Formula	Space group	Functional	Result
CsAs<sub>3</sub>O<sub>8</sub>	C2/c	DFT-r2SCAN	O 2p electron count per atom (filled states) 4.9; VBM-referenced center of mass of the occupied O 2p partial DOS -2.64 eV
MnTh2N3	Immm	DFT-r2SCAN	Mn 3d electron count per atom (filled states) 5.4; normalized first moment of the occupied Mn 3d projected density of states about E<sub>F</sub> -3.31 eV; Th 6d electron count per atom (filled states) 1.9; normalized first moment of the occupied Th 6d projected density of states about E<sub>F</sub> -3.86 eV; Th 5f electron count per atom (filled states) 0.6; normalized first moment of the occupied Th 5f projected density of states about E<sub>F</sub> -2.94 eV
Ra<sub>2</sub>SrN<sub>2</sub>	P-3m1	r2SCAN+rVV10	N 2p electron count per atom (filled states) 4.7; normalized first moment of the occupied N 2p projected density of states about E<sub>F</sub> -0.53 eV
Sr<sub>3</sub>YCrO<sub>6</sub>	R-3c	r2SCAN+U	Y 4d electron count per atom (filled states) 1.3; VBM-referenced center of mass of the occupied Y 4d partial DOS -2.88 eV; Cr 3d electron count per atom (filled states) 4.1; VBM-referenced center of mass of the occupied Cr 3d partial DOS -1.96 eV; O 2p electron count per atom (filled states) 5.2; VBM-referenced center of mass of the occupied O 2p partial DOS -2.34 eV
K2PbTh2Te6	C2/m	r2SCAN+rVV10	Th 5f electron count per atom (filled states) 0.6; VBM-referenced center of mass of the occupied Th 5f partial DOS -0.72 eV; Te 5s electron count per atom (filled states) 1.7; VBM-referenced center of mass of the occupied Te 5s partial DOS -9.80 eV; Te 5p electron count per atom (filled states) 4.6; VBM-referenced center of mass of the occupied Te 5p partial DOS -1.31 eV
Cs5K3Cl8	R-3m	r2SCAN+rVV10	Cs 5p electron count per atom (filled states) 6.0; VBM-referenced center of mass of the occupied Cs 5p partial DOS -5.95 eV; K 3p electron count per atom (filled states) 6.0; VBM-referenced center of mass of the occupied K 3p partial DOS -11.10 eV; Cl 3p electron count per atom (filled states) 5.8; VBM-referenced center of mass of the occupied Cl 3p partial DOS -0.45 eV
Ge2TeS2	Cc	r2SCAN+rVV10	Ge 4s electron count per atom (filled states) 1.5; VBM-referenced center of mass of the occupied Ge 4s partial DOS -7.93 eV; Ge 4p electron count per atom (filled states) 2.1; Te 5s electron count per atom (filled states) 1.8; VBM-referenced center of mass of the occupied Te 5s partial DOS -10.59 eV; Te 5p electron count per atom (filled states) 4.1
Y<sub>3</sub>Ir<sub>2</sub>Cu<sub>2</sub>Si<sub>4</sub>	Immm	DFT-r2SCAN	Y 4d electron count per atom (filled states) 2.1; normalized first moment of the occupied Y 4d projected density of states about E<sub>F</sub> -2.59 eV; Ir 5d electron count per atom (filled states) 8.1; normalized first moment of the occupied Ir 5d projected density of states about E<sub>F</sub> -3.67 eV; Cu 3d electron count per atom (filled states) 9.7; normalized first moment of the occupied Cu 3d projected density of states about E<sub>F</sub> -3.73 eV
Ba<sub>2</sub>Pt<sub>2</sub>GaSn<sub>3</sub>	Cm	DFT-r2SCAN	Ba 5p electron count per atom (filled states) 6.0; normalized first moment of the occupied Ba 5p projected density of states about E<sub>F</sub> -14.00 eV; Pt 5d electron count per atom (filled states) 9.1; normalized first moment of the occupied Pt 5d projected density of states about E<sub>F</sub> -3.50 eV; Ga 4s electron count per atom (filled states) 1.4; normalized first moment of the occupied Ga 4s projected density of states about E<sub>F</sub> -6.14 eV
TbPtGe<sub>2</sub>	Immm	DFT-r2SCAN	Ge 4p electron count per atom (filled states) 2.8; normalized first moment of the occupied Ge 4p projected density of states about E<sub>F</sub> -3.75 eV
K<sub>3</sub>Pb<sub>2</sub>PaTe<sub>6</sub>	C2/m	r2SCAN+rVV10	Pa 5f electron count per atom (filled states) 1.7; VBM-referenced center of mass of the occupied Pa 5f partial DOS -0.70 eV; Te 5s electron count per atom (filled states) 1.7; VBM-referenced center of mass of the occupied Te 5s partial DOS -9.97 eV; Te 5p electron count per atom (filled states) 4.6; VBM-referenced center of mass of the occupied Te 5p partial DOS -1.38 eV
ScMg<sub>2</sub>Ag<sub>2</sub>	Cmmm	DFT-r2SCAN	Sc 3d electron count per atom (filled states) 2.0; normalized first moment of the occupied Sc 3d projected density of states about E<sub>F</sub> -1.83 eV; Ag 4d electron count per atom (filled states) 9.8; normalized first moment of the occupied Ag 4d projected density of states about E<sub>F</sub> -5.42 eV
C<sub>10</sub>H<sub>10</sub>N<sub>2</sub>O<sub>4</sub>	P-1	r2SCAN+rVV10	N 2p electron count per atom (filled states) 3.7; VBM-referenced center of mass of the occupied N 2p partial DOS -2.74 eV
Li5BrCl4	C2/m	DFT-r2SCAN	Br 4p electron count per atom (filled states) 5.7; VBM-referenced center of mass of the occupied Br 4p partial DOS -1.27 eV; Cl 3p electron count per atom (filled states) 5.8; VBM-referenced center of mass of the occupied Cl 3p partial DOS -1.96 eV
Ca<sub>2</sub>AuGa	P2<sub>1</sub>/m	DFT-r2SCAN	Au 5d electron count per atom (filled states) 9.7; normalized first moment of the occupied Au 5d projected density of states about E<sub>F</sub> -4.89 eV; Ga 4s electron count per atom (filled states) 1.6; normalized first moment of the occupied Ga 4s projected density of states about E<sub>F</sub> -6.03 eV; Ga 4p electron count per atom (filled states) 3.2; normalized first moment of the occupied Ga 4p projected density of states about E<sub>F</sub> -1.65 eV
CsCuHfSe<sub>2</sub>S	Cmcm	r2SCAN+rVV10	Cs 5p electron count per atom (filled states) 6.0; VBM-referenced center of mass of the occupied Cs 5p partial DOS -8.92 eV; Cu 3d electron count per atom (filled states) 9.7; VBM-referenced center of mass of the occupied Cu 3d partial DOS -2.41 eV; Hf 5d electron count per atom (filled states) 2.7; Se 4p electron count per atom (filled states) 4.8
SrLaPt<sub>2</sub>In<sub>4</sub>	Amm2	DFT-r2SCAN	La 5d electron count per atom (filled states) 2.1; normalized first moment of the occupied La 5d projected density of states about E<sub>F</sub> -2.55 eV; La 4f electron count per atom (filled states) 0.2; normalized first moment of the occupied La 4f projected density of states about E<sub>F</sub> -1.84 eV; Pt 5d electron count per atom (filled states) 9.1; normalized first moment of the occupied Pt 5d projected density of states about E<sub>F</sub> -3.35 eV
CsNaInI<sub>3</sub>	P2<sub>1</sub>/m	r2SCAN+rVV10	Cs 5p electron count per atom (filled states) 6.0; VBM-referenced center of mass of the occupied Cs 5p partial DOS -8.22 eV; In 5s electron count per atom (filled states) 1.9; VBM-referenced center of mass of the occupied In 5s partial DOS -2.89 eV; In 5p electron count per atom (filled states) 1.1; I 5p electron count per atom (filled states) 5.5
Pr6RuBr10	P-1	r2SCAN+rVV10	Pr 5d electron count per atom (filled states) 1.9; VBM-referenced center of mass of the occupied Pr 5d partial DOS -3.14 eV; Ru 4d electron count per atom (filled states) 7.3; VBM-referenced center of mass of the occupied Ru 4d partial DOS -2.18 eV; Br 4p electron count per atom (filled states) 5.4; VBM-referenced center of mass of the occupied Br 4p partial DOS -4.82 eV
Ir<sub>2</sub>VSi	P4/mmm	DFT-r2SCAN	Ir 5d electron count per atom (filled states) 8.0; normalized first moment of the occupied Ir 5d projected density of states about E<sub>F</sub> -3.92 eV; V 3d electron count per atom (filled states) 3.8; normalized first moment of the occupied V 3d projected density of states about E<sub>F</sub> -1.88 eV; Si 3p electron count per atom (filled states) 2.8; normalized first moment of the occupied Si 3p projected density of states about E<sub>F</sub> -6.26 eV
ordered Sn<sub>0.125</sub>Ge<sub>0.875</sub>	P-43m	DFT-r2SCAN	Ge 4p electron count per atom (filled states) 2.7; normalized first moment of the occupied Ge 4p projected density of states about E<sub>F</sub> -3.75 eV
LaTaRh<sub>2</sub>Sb<sub>2</sub>	Pmn2<sub>1</sub>	DFT-r2SCAN	La 5d electron count per atom (filled states) 2.3; VBM-referenced center of mass of the occupied La 5d partial DOS -2.28 eV; La 4f electron count per atom (filled states) 0.2; VBM-referenced center of mass of the occupied La 4f partial DOS -1.99 eV; Ta 5d electron count per atom (filled states) 3.7; VBM-referenced center of mass of the occupied Ta 5d partial DOS -2.70 eV
A-site-ordered perovskite DyCu₃Mn₄O₁₂	-	r2SCAN+U	Dy 5d electron count per atom (filled states) 1.1; normalized first moment of the occupied Dy 5d projected density of states about E<sub>F</sub> -4.40 eV; Cu 3d electron count per atom (filled states) 9.2; normalized first moment of the occupied Cu 3d projected density of states about E<sub>F</sub> -4.30 eV; Mn 3d electron count per atom (filled states) 4.8; normalized first moment of the occupied Mn 3d projected density of states about E<sub>F</sub> -5.04 eV
LaNiRhSbP	P4/nmm	DFT-r2SCAN	P 3p electron count per atom (filled states) 3.5; normalized first moment of the occupied P 3p projected density of states about E<sub>F</sub> -4.17 eV